Calculated properties

* interfacial S-vacancy–NH complex at the a-HfO2/1L-MoS2 interface, 1.5 Å into the monolayer MoS2 from interface 1: HSE06+D3(BJ) (remark: one site in one model; the passivant doesn't stay bonded at the defect) net spin moment (charge state 0) 0.00 μB
* the gas-phase ion-pair formation e⁻ + SiH3(NsBu2) → SiH2(NsBu2)⁺ + H⁻ + e⁻: CCSD(T)//ωB97X-D3(BJ) (remark: not checked against measurements) thermochemical threshold energy at 0 K 8.98 eV
* amorphous Ga-Zn-O with Ga:Zn = 2:1, O atom (neighbours Ga at 1.85 Å (which has 4 O), Ga at 1.92 Å (4 O), Ga at 1.96 Å (5 O); 2.21 Å from the defect) at an O vacancy (charge +2; the missing O was bonded to 3 Ga; nearest metals Ga at 2.0 Å, Ga at 2.2 Å, Ga at 2.4 Å, Zn at 3.1 Å and Ga at 3.1 Å), 1 eV broadening, energy scale calibrated to ZnO's measured peak: r2SCAN with a full core hole (remark: such values missed their lab check; a learned potential made the glass) onset of the O K-edge absorption (where the cross-section reaches 0.25 Mb) 532.95 eV, centroid of the O K-edge absorption (over 528 to 548 eV) 538.80 eV, peak energy of the O K-edge absorption (1st of 3 peaks) 534.3 eV, peak energy of the O K-edge absorption (2nd of 3 peaks) 539.7 eV, peak energy of the O K-edge absorption (3rd of 3 peaks) 543.0 eV
* the gas-phase ion-pair formation e⁻ + Zr(NMe2)3(O2CH) → Zr(NMe2)3⁺ + O2CH⁻ + e⁻: ωB97M-V//ωB97X-D3(BJ) (remark: not checked against measurements) thermochemical threshold energy at 0 K 7.45 eV
* hafnium zirconium oxide (HfZrO4) (#7), O interstitial (O_i), net spin 1 μB at charge +1 and 0 μB at charge 0: r²SCAN (remark: one charge is never the lowest (negative U); the host also self-traps holes; from an extrapolated curve; such barriers missed their lab check, and real ones can be far lower) classical capture barrier from the configuration-coordinate curves (hole capture at charge 0) 0.12 eV, Marcus capture barrier (hole capture at charge 0) 0.14 eV
* amorphous Al2O3 bearing 7.2 OH groups per square nanometer, surface Al atom (bonded to 4 O, and to N of the adsorbate; 1.7 Å below the adsorbate-free surface's top heavy atom) beside intact adsorbed Mo(NtBu)2(NMe2)2, coverage 0.45 per nm²: r2SCAN ΔSCF on r2SCAN+rVV10 geometries (remark: its lab check passed, but had no case like this; one small patch, and a learned potential made the glass; the surface is metastable, as it has a lower form; its calibration, in a metal, may not carry over; at best metastable, as a reacted form is lower; a bond of the surface opens) core-level Al 2p3/2 binding energy (from the vacuum level of the adsorbate-free surface, calibrated to one measured line) 79.57 eV
* rebonded SB steps on clean Si(001)-(2×1), reaction Ge2H6(g) → Ge2H5* + H* (dissociative adsorption) at the two atoms of the upper terrace's last dimer (bare Si and bare Si), 4.73 nm² cell: rev-vdW-DF2//r2SCAN+rVV10 (remark: not checked against measurements; the steps were kept buckled, though a level form with spins is lower in some methods) adsorption energy before reaction (negative if bound) -0.71 eV, reaction energy (from the separated reactants to the product) -2.24 eV
* low-density amorphous InGaZnO4 (5.24 g/cm³), metal atom (of those within 4 Å) whose 1s level changes most at an O vacancy (charge +2): HSE06 ΔSCF on r2SCAN geometries (remark: not checked against measurements; a learned potential made the glass; without the cell's charged background, about 0.2 eV higher per unit of positive charge; some sites include a lasting rearrangement of the glass) core-level Ga 2p binding-energy shift (relative to its element's mean in the defect-free film, mean over 8 sites where that is Ga) 0.55 eV, core-level Ga 2p binding-energy shift (relative to its element's mean in the defect-free film, lowest of 8 sites where that is Ga) -0.59 eV, core-level Ga 2p binding-energy shift (relative to its element's mean in the defect-free film, highest of 8 sites where that is Ga) 1.79 eV
* GaN(0001):OH/H2O (3:1 over the surface Ga atoms), reaction O-H* + AlMe3 → O-AlMe2* + CH4 (first ligand exchange), 1.05 nm² cell: HSE06-D3(BJ)//r2SCAN+rVV10 (remark: not checked against measurements; the polar slab has an unscreened field) reaction energy (from the separated reactants to the separated products) -2.85 eV, reaction energy (from the separated reactants to the separated products, at the best site found) -2.97 eV, reaction energy (from the separated reactants to the adsorbed products, before desorption) -3.03 eV, desorption energy of the gaseous product 0.18 eV
* hafnium oxide (HfO2) (#29), pair made of Hf-site Si and Hf-site Sr (Si_Hf–Sr_Hf), charge -2, C1 symmetry, local vibrational mode: the 2nd highest of 3: HSE06 at r2SCAN's lattice (remark: its lab check passed, but had no case like this) harmonic wavenumber 847 cm-1
* the reaction CH3CH2OH* → CH3CHOH* + H* on Rh(111) precovered with 1.9 acac per nm², 1.57 nm² cell, acac: acetylacetonate: harmonic transition-state theory on RPBE//rev-vdW-DF2 log10 of the backward rate constant in s⁻¹ (300 °C, per site at unit coverages) 8.8
* rutile GeO2 (#136), Ge-site Pt (Pt_Ge), charge +1, spin 1/2, about D2h symmetry, nucleus: Ge with 6 O at 1.85 to 1.92 Å, 2.94 Å from the atom with the most spin, mean of 2 alike: r2SCAN on HSE06 geometries (remark: the isotropic part lacks core polarization) isotropic ⁷³Ge hyperfine coupling a 2.73 MHz, axial ⁷³Ge hyperfine coupling b (A∥ = a + 2b) -0.03 MHz
* gaseous MgH(vinyl), name: hydrido(vinyl)magnesium: binary-encounter-Bethe (BEB) theory on G0W0 levels//ωB97X-D3(BJ) (remark: this method missed its lab check) peak total electron-impact ionization cross section 9.11 Å²
* rearranged form of bare β-Si3N4(0001), one impact of a neutral 25 eV N atom, incident along the normal, on a line that passes 1.78 Å from N 0.8 Å below the top and 0.46 Å from Si 1.9 Å below the top, slab at 0 K: RPBE on r2SCAN geometries (remark: not checked against measurements; one trajectory, not a mean) lasting energy change (of the relaxed slab holding the N and whatever left it, at rest, over the untouched slab and the free projectile) -1.77 eV
* amorphous In-Ga-O with In:Ga = 3:1, O atom (bonded to 3 In; to 4 In without the defect; 2.37 Å from the defect) (the higher in coupling of 2 such) at interstitial H (charge -1; as a hydroxyl; nearest metals In at 2.4 Å, In at 2.6 Å, In at 2.8 Å, In at 2.8 Å and In at 3.5 Å): HSE06 on r2SCAN geometries (remark: such values missed their lab check; a learned potential made the glass; it may ionize in a larger cell; metals trap two of the electrons, and in HSE06 such forms are almost never as stable as charge +1; includes a lasting rearrangement of the glass) quadrupole coupling C_Q of ¹⁷O 5.86 MHz
* amorphous mixed oxide of indium, gallium and zinc in the atomic proportions 2:1:3, O atom (neighbours Zn at 1.98 Å (which has 4 O), In at 2.08 Å (5 O), Zn at 2.28 Å (5 O), In at 2.30 Å (5 O); 2.66 Å from the defect) at interstitial H (charge -1; as H on metal; nearest metals Zn at 1.6 Å, In at 1.9 Å, In at 3.1 Å, In at 3.3 Å and Zn at 3.5 Å): r²SCAN (remark: not checked against measurements; a learned potential made the glass; usually not the lowest form at this charge; without the cell's charged background, about 0.2 eV higher per unit of positive charge; with the core hole its sign may differ) initial-state O 1s binding-energy shift (relative to its element's mean in the defect-free film) -0.30 eV, initial-state O 1s binding-energy shift (relative to the same atom without the defect) -0.55 eV
* amorphous Ga-Zn-O with Ga:Zn = 5:1, O atom (neighbours Ga at 1.85 Å (which has 4 O), Ga at 1.86 Å (5 O), Ga at 1.92 Å (5 O)), defect-free, quenched sample 5, 1 eV broadening, energy scale calibrated to ZnO's measured peak: r2SCAN with half a core hole (remark: not checked against measurements; a learned potential made the glass) peak cross-section of the O K-edge absorption (1st of 3 peaks) 0.82 Mb, peak cross-section of the O K-edge absorption (2nd of 3 peaks) 1.09 Mb, peak cross-section of the O K-edge absorption (3rd of 3 peaks) 0.92 Mb
* Th diffusion along the Σ9 (114)[1-10] symmetric tilt grain boundary in fcc Ir: PBEsol (remark: the same calculation in r2SCAN missed its lab check) activation energy including any defect formation (along [1-10]) 2.33 eV, activation energy including any defect formation (along [22-1]) 5.09 eV, activation energy in the easiest direction minus the bulk's -1.05 eV, activation energy in the easiest direction minus the bulk's, plus the segregation energy -4.62 eV
* SiO2(101) (α-cristobalite, 4.9 single silanols/nm²), band of the umbrella of CH3 bonded to Al (3 modes per cell) at the reacting site after the step O-SiMe3* + [AlMe2(OiPr)]2 → O-Al2Me3(OiPr)2* + SiMe4 (earlier: SiMe3(NMe2) binds at O-H and loses NMe2 as HNMe2), 1.6 nm² cell: PBEsol (remark: not checked against measurements; the product may have lower forms) infrared intensity (per cell, field normal to the surface) 110 km/mol
* the transition state of the gas-phase ligand exchange SiH3I + AlH3 → SiH4 + AlH2I, singlet path: ωB97X-D3(BJ) magnitude of the imaginary frequency 251 cm-1, Si-Al distance (additional bond between the two reactants) 2.98 Å, Si-Al Mayer bond order (additional bond between the two reactants) 0.20, total Hirshfeld charge on the first reactant's atoms 0.07 e
* aqueous conversion of [Sr(H3SiO4)(OH)(H2O)6] (distorted dodecahedral, singlet, ligand bound by 1 OH, protonated at O ×2 and coordinated O) to [Sr(H3SiO4)(OH)(H2O)5] (pentagonal bipyramidal, singlet, ligand bound by 1 O, protonated at O ×3), balanced by liquid water; ligand, in any protonation state: silicate: ωB97M-V/SMD//B3LYP-D4 with no outer waters (remark: not checked against measurements) standard Gibbs energy change at 25 °C -5.4 kJ/mol
* polar o-phase of Hf0.5Zr0.5O2 (Pca2₁), (101) film at +1% biaxial strain, one quasi-random Hf16Zr16O64 cell, uniform polarization reversal through the tetragonal structure: LDA (remark: not checked against measurements) switching barrier 51.2 meV per formula unit, spontaneous polarization (half the charge switched along c) 54.2 μC/cm²
* amorphous In-Zn-O with In:Zn = 5:1, In atom (bonded to 5 O; to 6 O without the defect; 3.66 Å from the defect) at an O vacancy with one H 2.8 Å away (charge -1; as H on metal; the missing O was bonded to 2 In and 1 Zn; the metals nearest to the vacant site are In at 1.8 Å, Zn at 1.9 Å, In at 2.5 Å, Zn at 2.7 Å and In at 3.6 Å): r²SCAN (remark: not checked against measurements; a learned potential made the glass; it may ionize in a larger cell; metals trap two of the electrons, and in HSE06 such forms are almost never as stable as charge +1; without the cell's charged background, about 0.2 eV higher per unit of positive charge; with the core hole its sign may differ) initial-state In 1s binding-energy shift (relative to its element's mean in the defect-free film) -0.06 eV, initial-state In 1s binding-energy shift (relative to the same atom without the defect) -0.12 eV
* clean (-111) face of ZrO2 in the monoclinic phase, surface Zr atom (bonded to 6 O, and to Cl of the adsorbate; 1.3 Å below the adsorbate-free surface's top heavy atom; one of 2 alike) beside reacted SiH3Cl (split into SiH3 (on O) and Cl (on Zr)), coverage 0.75 per nm²: r2SCAN ΔSCF on r2SCAN+rVV10 geometries (remark: its lab check passed, but had no case like this; its calibration, in a metal, may not carry over; other products may be lower; less sure for a transition metal in a compound) core-level Zr 3d5/2 binding energy (from the vacuum level of the adsorbate-free surface, calibrated to one measured line) 186.80 eV
* InAl3As4 (P-43m), Ni on In's site, an ordered alloy: HSE06 (remark: this method missed its lab check on levels) zero phonon line (hole capture at charge -2) 1.71 eV, relaxation energy (hole capture at charge -2) 0.15 eV, mean phonon energy (hole capture at charge -2) 29 meV, lower bound on the Huang Rhys factor (hole capture at charge -2) 5.1, classical barrier to nonradiative capture (hole capture at charge -2) 4.06 eV, emission peak if radiative (hole capture at charge -2) 1.56 eV
* Sn-doped InSb (F-43m, 4.5×10²⁰ cm⁻³, 3.12% of In sites substituted), periodic array of neutral dopants, at the undoped r2SCAN+rVV10 lattice, no spin-orbit coupling: r²SCAN (remark: not checked against measurements) shift of the valence band edge on doping (aligned at the host's cores) -0.036 eV, spectral weight kept by the valence band edge 100 %, share of the valence band edge on Sn 0.5 %, shift of the conduction band edge on doping (aligned at the host's cores) -0.103 eV, spectral weight kept by the conduction band edge 94 %, share of the conduction band edge on Sn 3.0 %
* the aqueous cleavage of the Si-O bond of Si(NH2)3-OSiH3 (a cluster model of silicon oxynitride) by HO2⁻ (keeping its O-O bond), 3 further explicit waters, etchant at 1 mol/L, associative path: ωB97M-V/SMD//B3LYP-D4 (remark: this method missed its lab check) Gibbs energy of the third intermediate relative to the separated reactants (adduct, 25 °C) 17.1 kJ/mol, Gibbs energy of the fourth transition state relative to the separated reactants (Si-O breaks, 25 °C) 54.9 kJ/mol, Gibbs energy of the product complex relative to the separated reactants (25 °C) 6.2 kJ/mol
* Al–Ti co-doped polar o-phase Hf0.5Zr0.5O2 (Pca2_1) with Al on 6.25% and Ti on 3.12% of cation sites, compensated by vacancies on 1.56% of O sites, stress-free, one quasi-random Zr15Hf14Al2TiO63 cell, single domain, axis 1 the long one and 3 along the polarization as counted from fluorite: PBEsol (remark: not checked against measurements) elastic constant C44 68 GPa, elastic constant C55 58 GPa, elastic constant C66 98 GPa
* H adsorbed on the Al/Rh-terminated (110) surface of RhAl with 3.0 preadsorbed Cl atoms per nm², 1.01 nm² cell: rev-vdW-DF2 (remark: this method missed its lab check on clean surfaces) formation energy (against H2(g)) -0.53 eV, change in adsorption energy from the clean surface (positive if weaker) -0.04 eV
* amorphous mixed oxide of indium, gallium and zinc in the atomic proportions 3:1:1, O atom (bonded to 3 In and 1 Zn; 2.40 Å from the defect) at an O vacancy (charge +2; the missing O was bonded to 4 In; nearest metals In at 2.2 Å, In at 2.6 Å, In at 2.7 Å, In at 3.1 Å and In at 3.6 Å): HSE06 on r2SCAN geometries (remark: such values missed their lab check; a learned potential made the glass) quadrupole coupling C_Q of ¹⁷O 3.44 MHz
* anatase O2Ti, Ti vacancy (V_Ti), net spin 1 μB at charge -1 and 0 μB at charge -2, in a metastable form at charge -2: HISS (remark: one charge is never the lowest (negative U); such values missed their lab check) relaxation energy (charge -1, from the geometry of charge -2) 1.72 eV, Huang Rhys factor (charge -1, from the geometry of charge -2) 30, effective phonon energy (charge -1, along the -1/-2 configuration coordinate) 53 meV, relaxation energy (charge -2, from the geometry of charge -1) 1.66 eV, Huang Rhys factor (charge -2, from the geometry of charge -1) 27, effective phonon energy (charge -2, along the -1/-2 configuration coordinate) 58 meV
* Zr4Al3 intermetallic (#191), pair made of N in an interstitial position and an Al vacancy (N_i–V_Al): r²SCAN (remark: not checked against measurements) formation energy relative to that of N's most stable site (extreme Zr-rich limit, where a native defect costs no energy) 0.46 eV, formation energy relative to that of N's most stable site (extreme Al-rich limit, where a native defect costs no energy) 2.24 eV, formation energy relative to that of N's most stable site (chemical potentials midway between their two extremes) 1.35 eV